{"compound": "Al(N(CH3)2)2(acac) adsorbed on Al-terminated θ-CuAl2(001)", "system": "acac: acetylacetonate", "method": "RPBE//rev-vdW-DF2", "remark": "the same calculation in rev-vdW-DF2 missed its lab check", "adsorbate binding energy (negative = attractive) [eV]": -0.63, "formation energy relative to Al(s), CH4(g), H2O(g), NH3(g) and H2(g) [eV]": 8.24}